{"formula": "HfO2/SiO2 on Si(110)", "case": "Hf atom (bonded to 5 O at 1.87 to 2.10 Å; 3.6 Å from the defect's centre; 4.0 Å into the amorphous HfO2 from the SiO2/HfO2 interface nearest the channel's lower face) at interstitial H (charge +1; 2.4 Å into the amorphous HfO2 from the SiO2/HfO2 interface nearest the channel's lower face) in a stack", "xc": "r²SCAN ΔSCF on HSE06 geometries", "remark": "atoms' shifts narrowly missed their lab check; one small model of the interface; a final state kept from drawing electrons into an empty level; the frozen core made Hf's shifts 21% too large in test molecules", "Hf 4f chemical shift from the average binding energy in the bulk-like region of the amorphous HfO2 in the absence of the defect [eV]": -0.31}
{"formula": "monoclinic HfO2(010) between Mo(110) electrodes with 5.6 more O per nm²", "case": "Hf atom (bonded to 7 O at 1.97 to 2.34 Å; bonded to the added O; 2.8 Å into the monoclinic HfO2(010) from the electrode's outer plane) at interstitial O (3.8 Å into the monoclinic HfO2(010) from the electrode's outer plane) in a stack", "xc": "r²SCAN ΔSCF", "remark": "atoms' shifts narrowly missed their lab check; one small model of the interface; includes a wider rearrangement of the stack; atoms move off their sites; without the defect, a final state screened by an electron from the metal, up to 1 eV under the poorly screened one; a final state screened by an electron from the metal, up to 1 eV under the poorly screened one; the frozen core made Hf's shifts 21% too large in test molecules", "XPS binding-energy shift of Hf 4f from the same atom's defect-free value [eV]": 0.13}